Calculated properties

Crystal; Space group; Theory; Result
monoclinic La2YRhO6; P21/m; r2SCAN meta-GGA; "ρ 6.78 g/cm³; formation energy with respect to competing phases 48 meV per atom; crystal binding energy relative to isolated atoms 6.48 eV atom⁻¹"
monoclinic Ca3NbO6; P21; r2SCAN meta-GGA; bulk modulus B 115 GPa